| crystal | system | functional | remark | isotropic hyperfine coupling constant A_iso of the 115In nucleus with the most spin density, charge state +1 [MHz] |
|---|---|---|---|---|
| O-vacancy defect near the interface of an amorphous Al2O3 film on amorphous In3GaZn2O8 | 2.8 Å deep in the a-In3GaZn2O8 layer measured from interface 2, bonded to 1 Ga, 1 In and 1 Zn | HSE06 hybrid DFT | one site in one model; this method missed its lab check | 2803.5 |